First-principles data

Task: estimate the r2SCAN result for a Ga atom (bonded to 4 O; 2.99 Å from the defect) at an O vacancy holding two H (charge +2; as one H on metal and a hydroxyl; the missing O was bonded to 2 In, 1 Ga and 1 Zn; nearest metals In at 2.0 Å, Zn at 2.1 Å, Ga at 2.3 Å, In at 2.8 Å and Zn at 3.2 Å) in a-InGaZnO$_4$ (remark: not checked against measurements; a learned potential made the glass; without the cell's charged background, about 0.2 eV higher per unit of positive charge; with the core hole its sign may differ).
Answer: initial-state chemical shift of the Ga 1s binding energy from its mean in the defect-free film 0.18 eV and initial-state chemical shift of the Ga 1s XPS binding energy from the same atom's defect-free value 0.24 eV

Task: estimate the r2SCAN result for a Ga atom (bonded to 4 O; 2.92 Å from the defect) at interstitial H (charge -1; as a hydroxyl; nearest metals In at 2.7 Å, In at 2.8 Å, In at 2.8 Å, Ga at 2.9 Å and Zn at 3.3 Å) in amorphous In-Ga-Zn-O (In:Ga:Zn = 3:1:2) (remark: not checked against measurements; a learned potential made the glass; it may ionize in a larger cell; metals trap two of the electrons, and in HSE06 such forms are almost never as stable as charge +1; without the cell's charged background, about 0.2 eV higher per unit of positive charge; with the core hole its sign may differ).
Answer: initial-state chemical shift of the Ga 1s binding energy from its mean in the defect-free film 0.00 eV and initial-state chemical shift of the Ga 1s XPS binding energy from the same atom's defect-free value 0.05 eV

Q: What does r2SCAN give for a Ga atom (bonded to 4 O; 3.46 Å from the defect) at an O vacancy holding one H (charge -1; as H on metal; the missing O was bonded to 1 In, 1 Ga and 1 Zn; nearest metals In at 2.0 Å, Zn at 2.1 Å, Ga at 2.6 Å, Ga at 3.2 Å and Zn at 3.5 Å) in amorphous In-Ga-Zn-O (In:Ga:Zn = 1:2:1) (remark: not checked against measurements; a learned potential made the glass; metals trap two of the electrons, and in HSE06 such forms are almost never as stable as charge +1; includes a lasting rearrangement of the glass; without the cell's charged background, about 0.2 eV higher per unit of positive charge; with the core hole its sign may differ)?
A: The initial-state chemical shift of the Ga 1s binding energy from its mean in the defect-free film is 0.08 eV and the initial-state chemical shift of the Ga 1s XPS binding energy from the same atom's defect-free value is 0.03 eV.

Task: estimate the r2SCAN result for a Ga atom (bonded to 4 O; 3.49 Å from the defect) at an O vacancy (charge 0; the missing O was bonded to 3 Ga; nearest metals Ga at 1.5 Å, Ga at 1.6 Å, Ga at 2.2 Å, Ga at 3.4 Å and Ga at 3.5 Å) in a-Ga$_2$O$_3$ (remark: not checked against measurements; a learned potential made the glass; with the core hole its sign may differ).
Answer: initial-state chemical shift of the Ga 1s binding energy from its mean in the defect-free film 0.27 eV and initial-state chemical shift of the Ga 1s XPS binding energy from the same atom's defect-free value 0.06 eV

Q: What does r2SCAN give for a Ga atom (bonded to 4 O; 2.47 Å from the defect) at an O vacancy holding two H (charge +2; as one H on metal and a hydroxyl; the missing O was bonded to 2 In, 1 Ga and 1 Zn; nearest metals Ga at 1.7 Å, In at 2.2 Å, Zn at 2.6 Å, In at 2.7 Å and Ga at 3.7 Å) in amorphous In-Ga-Zn-O (In:Ga:Zn = 1:3:2) (remark: not checked against measurements; a learned potential made the glass; without the cell's charged background, about 0.2 eV higher per unit of positive charge; with the core hole its sign may differ)?
A: The initial-state chemical shift of the Ga 1s binding energy from its mean in the defect-free film is 0.70 eV and the initial-state chemical shift of the Ga 1s XPS binding energy from the same atom's defect-free value is 0.79 eV.

Q: What does r2SCAN give for a Ga atom (bonded to 4 O; 3.24 Å from the defect) at an O vacancy (charge +2; the missing O was bonded to 1 Ga and 3 Zn; nearest metals Zn at 2.0 Å, Zn at 2.3 Å, Zn at 2.5 Å, Ga at 3.2 Å and Ga at 3.2 Å) in Ga-Zn-O in the amorphous phase (Ga:Zn at. ratio 1:1) (remark: not checked against measurements; a learned potential made the glass; includes a lasting rearrangement of the glass; without the cell's charged background, about 0.2 eV higher per unit of positive charge; with the core hole its sign may differ)?
A: The initial-state chemical shift of the Ga 1s binding energy from its mean in the defect-free film is 0.32 eV and the initial-state chemical shift of the Ga 1s XPS binding energy from the same atom's defect-free value is 0.57 eV.

Q: What does r2SCAN give for a Ga atom (bonded to 5 O; 2.60 Å from the defect) at interstitial H (charge +1; as a hydroxyl; nearest metals Ga at 2.4 Å, Ga at 2.5 Å, Ga at 2.6 Å, Ga at 2.6 Å and In at 2.7 Å) in amorphous In-Ga-Zn-O (In:Ga:Zn = 1:4:1) (remark: not checked against measurements; a learned potential made the glass; without the cell's charged background, about 0.2 eV higher per unit of positive charge; with the core hole its sign may differ)?
A: The initial-state chemical shift of the Ga 1s binding energy from its mean in the defect-free film is 0.46 eV and the initial-state chemical shift of the Ga 1s XPS binding energy from the same atom's defect-free value is 0.29 eV.

Task: estimate the r2SCAN result for a Ga atom (bonded to 5 O; 2.49 Å from the defect) at interstitial H (charge +1; as a hydroxyl; nearest metals In at 2.4 Å, Ga at 2.5 Å, In at 2.6 Å, Ga at 3.0 Å and Ga at 3.4 Å) in In-Ga-O in the amorphous phase (In:Ga at. ratio 1:5) (remark: not checked against measurements; a learned potential made the glass; without the cell's charged background, about 0.2 eV higher per unit of positive charge; with the core hole its sign may differ).
Answer: initial-state chemical shift of the Ga 1s binding energy from its mean in the defect-free film 0.00 eV and initial-state chemical shift of the Ga 1s XPS binding energy from the same atom's defect-free value 0.24 eV

Q: What does r2SCAN give for a Ga atom (bonded to 5 O; 2.60 Å from the defect) at interstitial H (charge -1; as a hydroxyl; nearest metals Ga at 2.4 Å, Zn at 2.6 Å, Ga at 2.6 Å, Ga at 2.6 Å and In at 2.9 Å) in amorphous In-Ga-Zn-O (In:Ga:Zn = 2:1:1) (remark: not checked against measurements; a learned potential made the glass; the structure isn't a minimum in HSE06; metals trap two of the electrons, and in HSE06 such forms are almost never as stable as charge +1; includes a lasting rearrangement of the glass; without the cell's charged background, about 0.2 eV higher per unit of positive charge; with the core hole its sign may differ)?
A: The initial-state chemical shift of the Ga 1s binding energy from its mean in the defect-free film is -0.10 eV and the initial-state chemical shift of the Ga 1s XPS binding energy from the same atom's defect-free value is -0.24 eV.

Task: estimate the r2SCAN result for a Ga atom (with a share of the trapped electrons; neighbours O at 1.95, 2.03 and 2.03 Å; nearest metal Zn at 2.50 Å; 2.89 Å from the defect) at interstitial H (charge -1; as a hydroxyl; nearest metals Zn at 2.5 Å, In at 2.7 Å, In at 2.8 Å, Ga at 2.9 Å and Zn at 2.9 Å) in amorphous In-Ga-Zn-O (In:Ga:Zn = 2:2:1) (remark: not checked against measurements; a learned potential made the glass; it may ionize in a larger cell; metals trap two of the electrons, and in HSE06 such forms are almost never as stable as charge +1; includes a lasting rearrangement of the glass; without the cell's charged background, about 0.2 eV higher per unit of positive charge; with the core hole its sign may differ).
Answer: initial-state chemical shift of the Ga 1s binding energy from its mean in the defect-free film 0.03 eV and initial-state chemical shift of the Ga 1s XPS binding energy from the same atom's defect-free value 0.14 eV

Task: estimate the r2SCAN result for a Ga atom (bonded to 5 O; 3.79 Å from the defect) at an O vacancy holding two H (charge 0; as two H on metals; the missing O was bonded to 1 In, 1 Ga and 2 Zn; nearest metals Ga at 1.9 Å, Zn at 2.1 Å, Zn at 2.1 Å, In at 2.4 Å and Zn at 3.3 Å) in amorphous In-Ga-Zn-O (In:Ga:Zn = 2:1:3) (remark: not checked against measurements; a learned potential made the glass; with the core hole its sign may differ).
Answer: initial-state chemical shift of the Ga 1s binding energy from its mean in the defect-free film -0.15 eV and initial-state chemical shift of the Ga 1s XPS binding energy from the same atom's defect-free value 0.09 eV

Q: What does r2SCAN give for a Ga atom (bonded to 4 O; 3.03 Å from the defect) at interstitial H (charge -1; as a hydroxyl; nearest metals Ga at 2.5 Å, In at 2.5 Å, Ga at 2.6 Å, Ga at 3.0 Å and Ga at 3.0 Å) in amorphous In-Ga-Zn oxide (In:Ga:Zn = 2:3:1) (remark: not checked against measurements; a learned potential made the glass; it may ionize in a larger cell; metals trap two of the electrons, and in HSE06 such forms are almost never as stable as charge +1; without the cell's charged background, about 0.2 eV higher per unit of positive charge; with the core hole its sign may differ)?
A: The initial-state chemical shift of the Ga 1s binding energy from its mean in the defect-free film is 0.30 eV and the initial-state chemical shift of the Ga 1s XPS binding energy from the same atom's defect-free value is 0.06 eV.

Q: What does r2SCAN give for a Ga atom (bonded to 4 O; 3.69 Å from the defect) at an O vacancy holding one H (charge +1; as H on metal; the missing O was bonded to 3 Ga; nearest metals Ga at 1.8 Å, Ga at 2.0 Å, Ga at 2.3 Å, Ga at 3.3 Å and Zn at 3.4 Å) in Ga-Zn-O in the amorphous phase (Ga:Zn at. ratio 2:1) (remark: not checked against measurements; a learned potential made the glass; without the cell's charged background, about 0.2 eV higher per unit of positive charge; with the core hole its sign may differ)?
A: The initial-state chemical shift of the Ga 1s binding energy from its mean in the defect-free film is -0.16 eV and the initial-state chemical shift of the Ga 1s XPS binding energy from the same atom's defect-free value is 0.11 eV.

Task: estimate the r2SCAN result for a Ga atom (bonded to 6 O; 3.91 Å from the defect) at interstitial H (charge -1; as H on metal; nearest metals In at 1.8 Å, Ga at 1.9 Å, Ga at 3.2 Å, In at 3.3 Å and Ga at 3.7 Å) in In-Ga-O in the amorphous phase (In:Ga at. ratio 1:2) (remark: not checked against measurements; a learned potential made the glass; usually not the lowest form at this charge; without the cell's charged background, about 0.2 eV higher per unit of positive charge; with the core hole its sign may differ).
Answer: initial-state chemical shift of the Ga 1s binding energy from its mean in the defect-free film -0.34 eV and initial-state chemical shift of the Ga 1s XPS binding energy from the same atom's defect-free value 0.07 eV

Q: What does r2SCAN give for a Ga atom (bonded to 4 O; 3.60 Å from the defect) at interstitial H (charge +1; as a hydroxyl; nearest metals Ga at 2.3 Å, Zn at 2.4 Å, Ga at 2.7 Å, Zn at 2.9 Å and Ga at 3.6 Å) in amorphous In-Ga-Zn-O (In:Ga:Zn = 1:1:2) (remark: not checked against measurements; a learned potential made the glass; without the cell's charged background, about 0.2 eV higher per unit of positive charge; with the core hole its sign may differ)?
A: The initial-state chemical shift of the Ga 1s binding energy from its mean in the defect-free film is 0.34 eV and the initial-state chemical shift of the Ga 1s XPS binding energy from the same atom's defect-free value is 0.28 eV.

Task: estimate the r2SCAN result for a Ga atom (with a share of the trapped electrons; neighbours O at 1.85, 1.88 and 1.93 Å; nearest metal In at 2.56 Å; 4.25 Å from the defect) at interstitial H (charge -1; as a hydroxyl; nearest metals In at 2.7 Å, In at 2.7 Å, In at 2.7 Å, Ga at 2.8 Å and In at 3.2 Å) in In-Ga-O in the amorphous phase (In:Ga at. ratio 3:1) (remark: not checked against measurements; a learned potential made the glass; metals trap two of the electrons, and in HSE06 such forms are almost never as stable as charge +1; includes a lasting rearrangement of the glass; without the cell's charged background, about 0.2 eV higher per unit of positive charge; with the core hole its sign may differ).
Answer: initial-state chemical shift of the Ga 1s binding energy from its mean in the defect-free film 0.29 eV and initial-state chemical shift of the Ga 1s XPS binding energy from the same atom's defect-free value -0.10 eV

Task: estimate the r2SCAN result for a Ga atom (bonded to 5 O; 3.97 Å from the defect) at interstitial H (charge -1; as a hydroxyl; nearest metals Zn at 2.1 Å, In at 2.4 Å, Zn at 2.5 Å, Zn at 2.6 Å and Zn at 2.9 Å) in amorphous In-Ga-Zn-O (In:Ga:Zn = 5:1:6) (remark: not checked against measurements; a learned potential made the glass; the structure isn't a minimum in HSE06; it may ionize in a larger cell; metals trap two of the electrons, and in HSE06 such forms are almost never as stable as charge +1; includes a lasting rearrangement of the glass; without the cell's charged background, about 0.2 eV higher per unit of positive charge; with the core hole its sign may differ).
Answer: initial-state chemical shift of the Ga 1s binding energy from its mean in the defect-free film -0.17 eV and initial-state chemical shift of the Ga 1s XPS binding energy from the same atom's defect-free value 0.03 eV

Task: estimate the r2SCAN result for a Ga atom (with a share of the trapped electrons; neighbours O at 1.84, 1.91 and 1.92 Å; nearest metal In at 2.84 Å; 1.83 Å from the defect) at an O vacancy (charge 0; the missing O was bonded to 2 In, 1 Ga and 1 Zn; nearest metals Ga at 1.8 Å, In at 2.1 Å, In at 2.1 Å, Zn at 2.5 Å and Ga at 3.5 Å) in amorphous In-Ga-Zn-O (In:Ga:Zn = 5:1:3) (remark: not checked against measurements; a learned potential made the glass; with the core hole its sign may differ).
Answer: initial-state chemical shift of the Ga 1s binding energy from its mean in the defect-free film 0.37 eV and initial-state chemical shift of the Ga 1s XPS binding energy from the same atom's defect-free value 0.18 eV

Q: What does r2SCAN give for a Ga atom (with a share of the trapped electrons; neighbours O at 1.84, 1.94 and 2.07 Å; nearest metal Ga at 2.45 Å; 1.44 Å from the defect) at an O vacancy (charge 0; the missing O was bonded to 1 In and 2 Ga; nearest metals Ga at 1.4 Å, Ga at 1.6 Å, In at 2.6 Å, In at 3.8 Å and In at 3.9 Å) in amorphous In-Ga oxide (In:Ga = 1:1) (remark: not checked against measurements; a learned potential made the glass; with the core hole its sign may differ)?
A: The initial-state chemical shift of the Ga 1s binding energy from its mean in the defect-free film is 0.30 eV and the initial-state chemical shift of the Ga 1s XPS binding energy from the same atom's defect-free value is 0.20 eV.